First-principles data

We ran HISS on C(i) in alpha-aluminum oxide in #167 (M_tot = 0 μ_B at q = +4, M_tot = 1 μ_B at q = +3, metastable state at q = +3) (remark: the same atoms are lower as another defect; an unsure charge correction; such values missed their lab check) and found that its lattice relaxation energy in charge state +4, starting from the relaxed structure of charge state +3 is 2.14 eV, its Huang–Rhys factor for lattice relaxation after the charge-state change +3 → +4, evaluated in charge state +4 is 43, its ħΩ (charge +4, +4/+3 configuration coordinate) is 44 meV, its ħΩ (charge +3, +4/+3 configuration coordinate) is 45 meV and its PL FWHM (0 K, hole capture, initial charge +3) is 0.80 eV.
When the (H(i)–F(O)) defect complex in monoclinic hafnia in #14 (O site, CN = 3 (Hf), d_avg = 2.08 Å, M = 1 μB (q = +1), 0 μB (q = 0), metastable at q = +1) is calculated with HISS (remark: one charge is never the lowest (negative U); such values missed their lab check), the lattice relaxation energy in charge state +1, starting from the relaxed structure of charge state 0 is 1.89 eV and the lattice relaxation energy in charge state 0, starting from the relaxed structure of charge state +1 is 2.40 eV.